First-principles data

* CdS2O3·2H2O [P21/c]: r2SCAN+D4 net spin moment 0.0 μ_B/atom
* rhombohedral niobium carbide Nb3C2 [R-3m]: r2SCAN+rVV10 net spin moment 0.0 μ_B/atom
* monoclinic CH2ClF [P21]: rev-vdW-DF2 net spin moment 0.0 μ_B/atom
* cubic scandium aluminum oxide Sc3Al5O12 [Ia-3d]: DFT-r2SCAN net spin moment 0.0 μ_B/atom
* rhombohedral mercury zinc sulfide Hg4ZnS5 [R3m]: r2SCAN+rVV10 net spin moment 0.0 μ_B/atom
* LiCa3Ga3 [C2/m]: DFT-r2SCAN net spin moment 0.0 μ_B/atom
* orthorhombic ScGeTe4 [Cmc21]: r2SCAN+D4 net spin moment 0.0 μ_B/atom
* monoclinic titanium tantalum selenide TiTa2Se4 [C2/m]: r2SCAN+rVV10 (remark: the magnetic order is undecided) net spin moment 0.2 μ_B/atom
* hexagonal calcium tin oxide Ca2Sn3O8 [P63mc]: DFT-r2SCAN net spin moment 0.0 μ_B/atom
* tetragonal intermetallic Hf3Os [I-42m]: DFT-r2SCAN net spin moment 0.0 μ_B/atom
* rhombohedral Gd6TeO12 [R-3]: DFT-r2SCAN net spin moment 0.0 μ_B/atom
* Sb2Te2S [R-3m]: r2SCAN+rVV10 net spin moment 0.0 μ_B/atom
* triclinic calcium antimonide CaSb3 [P-1]: r2SCAN+rVV10 net spin moment 0.0 μ_B/atom
* Ga2S3 [Imm2]: DFT-HSE06 net spin moment 0.0 μ_B/atom
* AgCN [R3m]: r2SCAN+rVV10 net spin moment 0.0 μ_B/atom
* orthorhombic sodium zinc sulfide Na2ZnS2 [Ibam]: DFT-HSE06 net spin moment 0.0 μ_B/atom
* monoclinic strontium tin sulfide SrSn3S4 [Pm]: DFT-r2SCAN net spin moment 0.0 μ_B/atom
* orthorhombic sodium palladium oxide Na2PdO2 [Immm]: HSE06+D3 net spin moment 0.0 μ_B/atom
* trigonal Ge3TeSe2 [P-3m1]: optB86b-vdW net spin moment 0.0 μ_B/atom
* tetragonal molybdenum carbide Mo2C [I4/mcm]: DFT-r2SCAN net spin moment 0.0 μ_B/atom
* orthorhombic lithium cobalt nitride LiCoN [Pnma]: DFT-r2SCAN net spin moment 0.0 μ_B/atom
* hexagonal intermetallic Pu2ZnGa3 [P63/mmc]: DFT-r2SCAN (remark: the magnetic order is undecided) net spin moment 1.9 μ_B/atom
* monoclinic C14Cl2F8 [P21/c]: r2SCAN+D4 net spin moment 0.0 μ_B/atom
* rhombohedral hafnium zirconium carbide Hf3ZrC2 [R-3m]: DFT-r2SCAN net spin moment 0.0 μ_B/atom
* Th5Ge4As [Immm]: DFT-r2SCAN net spin moment 0.0 μ_B/atom
* monoclinic sodium chromium fluoride Na2CrF4 [P21/c]: r2SCAN+U (remark: the magnetic order is undecided) net spin moment 0.6 μ_B/atom
* tetragonal intermetallic HfCuCd2 [I4/mmm]: DFT-r2SCAN net spin moment 0.0 μ_B/atom
* rhombohedral cobalt zinc silicide Co4ZnSi3 [R3]: DFT-r2SCAN net spin moment 0.3 μ_B/atom
* rhombohedral intermetallic W6Mo [R-3]: DFT-r2SCAN net spin moment 0.0 μ_B/atom
* BaAu2S2 [I41/amd]: DFT-r2SCAN net spin moment 0.0 μ_B/atom
* orthorhombic intermetallic VMo2Re [Immm]: DFT-r2SCAN net spin moment 0.0 μ_B/atom
* La2Cd6Sn3 [P-62m]: DFT-r2SCAN net spin moment 0.0 μ_B/atom